According to r²SCAN + SOC, Sr3P14 in P21/c has a valence-band spin splitting of 0.00 meV, a VB spin-splitting coefficient α of 0.00 eV Å, a spin-orbit-induced spin splitting in the conduction band of 0.00 meV and a coefficient α of the linear-in-k spin splitting in the conduction band of 0.00 eV Å.
According to r²SCAN + SOC, CsSiB3O7 in Pna21 has a valence-band spin splitting of 0.00 meV and a spin-orbit-induced spin splitting in the conduction band of 0.00 meV.
At the r²SCAN + SOC level, K₂LaAcTe₄ in P2/m, monoclinic shows a valence-band spin splitting of 0.00 meV, a VB spin-splitting coefficient α of 0.00 eV Å, a spin-orbit-induced spin splitting in the conduction band of 0.00 meV and a coefficient α of the linear-in-k spin splitting in the conduction band of 0.00 eV Å.
According to r²SCAN + SOC, KAgP₂O₆ in P2₁/c, monoclinic has a valence-band spin splitting of 0.00 meV, a VB spin-splitting coefficient α of 0.00 eV Å, a spin-orbit-induced spin splitting in the conduction band of 0.00 meV and a coefficient α of the linear-in-k spin splitting in the conduction band of 0.00 eV Å.
According to r²SCAN + SOC, C₈H₆ClNO₃ in P4₃, tetragonal has a valence-band spin splitting of 0.00 meV and a spin-orbit-induced spin splitting in the conduction band of 0.00 meV.
At the r²SCAN + SOC level, MgGeSe3 in P21/m shows a valence-band spin splitting of 0.00 meV, a VB spin-splitting coefficient α of 0.00 eV Å, a spin-orbit-induced spin splitting in the conduction band of 0.00 meV and a coefficient α of the linear-in-k spin splitting in the conduction band of 0.00 eV Å.
At the r²SCAN + SOC level, Sr₅Si₂N₆ in C2/c, monoclinic shows a valence-band spin splitting of 0.00 meV, a VB spin-splitting coefficient α of 0.00 eV Å, a spin-orbit-induced spin splitting in the conduction band of 0.00 meV and a coefficient α of the linear-in-k spin splitting in the conduction band of 0.00 eV Å.
According to r²SCAN + SOC, Bi4O4I3Cl in Amm2 has a valence-band spin splitting of 26 meV, a VB spin-splitting coefficient α of 0.52 eV Å, a spin-orbit-induced spin splitting in the conduction band of 14 meV and a coefficient α of the linear-in-k spin splitting in the conduction band of 0.43 eV Å.
At the r²SCAN + SOC level, BaAg2MgV2O8 in P-3 shows a valence-band spin splitting of 0.00 meV, a VB spin-splitting coefficient α of 0.00 eV Å, a spin-orbit-induced spin splitting in the conduction band of 0.00 meV and a coefficient α of the linear-in-k spin splitting in the conduction band of 0.00 eV Å.
According to r²SCAN + SOC, AgCdScBr₆ in P3̄1c, trigonal has a valence-band spin splitting of 0.00 meV, a VB spin-splitting coefficient α of 0.00 eV Å, a spin-orbit-induced spin splitting in the conduction band of 0.00 meV and a coefficient α of the linear-in-k spin splitting in the conduction band of 0.00 eV Å.
According to r²SCAN + SOC, Be₂PN₃ in Cmc2₁, orthorhombic has a valence-band spin splitting of 1 meV and a spin-orbit-induced spin splitting in the conduction band of 0.00 meV.
At the r²SCAN + SOC level, SrCaCl₂F₂ in P4/nmm, tetragonal shows a valence-band spin splitting of 0.00 meV, a VB spin-splitting coefficient α of 0.00 eV Å, a spin-orbit-induced spin splitting in the conduction band of 0.00 meV and a coefficient α of the linear-in-k spin splitting in the conduction band of 0.00 eV Å.